orthorhombic AuGaTeSe [I212121] by DFT (PBEsol) (remark: doubtful: the cell and its end members may not have kept one structure) => formation energy referenced to the I-42d phases of AuGaTe2 and AuGaSe2 16.20 meV/atom